r²SCAN on r²SCAN+rVV10 geometries predicts that an N atom (in C16H41N4Nb; bonded to C and Nb) of reacted Nb(NtBu)(NEt2)3 (turned into C16H41N4Nb (with H2 from the slab, on O)) on α-cristobalite SiO₂(101) surface with 4.9 single silanol groups per nm² (coverage = 0.61/nm2) (remark: other products may be lower) has an initial-state Bader charge of N (no core hole) of -1.16 e, a Bader atomic charge q(N) in the core-hole final state, hole charge counted of -1.07 e and a Bader electrons gained by the adsorbate upon core-hole creation (overestimates the charge transfer) of 0.15. DFT (r2SCAN) predicts that F on O's site next to interstitial H in Si2N2O (Cmc21) (charge -2, atom: N with 3 Si at 1.69 to 1.90 Å, 2.4 Å from the defect) has a ground-state partial charge on nitrogen from Bader analysis of -2.27 e and a Bader charge difference Δq of N (defective minus pristine crystal) of 0.04 e. DFT (r2SCAN) gives Zr on Si's site in β-Si3N4 (P63/m) (charge 0, atom: N with 3 Si at 1.76 to 1.77 Å and 1 Zr at 2.83 Å, 2.8 Å from the defect) a ground-state partial charge on nitrogen from Bader analysis of -2.31 e and a Bader charge difference Δq of N (defective minus pristine crystal) of 0.00 e. DFT (r2SCAN) predicts that C on O's site next to N on O's site in monoclinic HfO2 (P21/c) (charge +1, on the O site with 3 Hf at 2.04 to 2.14 Å, atom: N with 1 C at 1.30 Å and 3 Hf at 2.12 to 2.65 Å, part of the defect) has a ground-state partial charge on nitrogen from Bader analysis of -1.53 e. r²SCAN on r²SCAN+rVV10 geometries gives a surface N atom (bonded to 3 Al, and to Si of the adsorbate; level with the adsorbate-free surface's top heavy atom) beside reacted SiH4 (split into SiH3 (on N) and H (on Al)) on clean AlN(10-10) (coverage = 1.08/nm2) (remark: other products may be lower) an initial-state Bader charge of N (no core hole) of -2.39 e and a Bader atomic charge q(N) in the core-hole final state, hole charge counted of -1.78 e. DFT (r2SCAN) predicts that a substitutional Al impurity at the Ga site complexed with a substitutional F impurity at the N site in wurtzite gallium(III) nitride (P6₃mc) (charge state +2) has an average Bader charge of 3 N atoms 2.3 Å from the defect center of -1.82 e, an average Bader charge of 2 Ga atoms 2.8 Å from the defect center of 1.59 e, a Ga Bader charge (one atom, 2.9 Å from the defect center) of 1.59 e, a Ga Bader charge (one atom, 3.0 Å from the defect center) of 1.63 e, a N Bader charge (one atom, 3.1 Å from the defect center) of -1.60 e and an average Bader charge of 2 Ga atoms 3.3 Å from the defect center of 1.63 e. r²SCAN on r²SCAN+rVV10 geometries gives an N atom (in C8H25MoN4; bonded to 2 C and Mo; N-C 1.45 Å, N-Mo 1.97 Å; one of 2 alike) of reacted Mo(NMe2)4 (turned into C8H25MoN4 (with H from the slab, on Ru)) on H_fcc/Ru(0001) at θ_H = 1 (coverage = 0.99/nm2) (remark: other products may be lower) an initial-state Bader charge of N (no core hole) of -1.16 e, a Bader atomic charge q(N) in the core-hole final state, hole charge counted of -1.15 e, a Bader electrons gained by the adsorbate upon core-hole creation (overestimates the charge transfer) of 0.82 and a spread of the N 1s initial-state shifts across like atoms (highest minus lowest) of 0.11 eV. DFT (r2SCAN) predicts that a substitutional N impurity at the O site complexed with an In vacancy in indium gallium zinc oxide (InGaZnO₄) (P2/m) (Ga and Zn ordered in rows, charge +2, on the In site with 6 O at 2.15 to 2.21 Å and the O site with 1 Ga at 1.94 Å and 3 In at 2.21 to 2.23 Å, atom: N with 2 O at 1.27 to 1.28 Å, part of the defect) has a ground-state partial charge on nitrogen from Bader analysis of 0.61 e.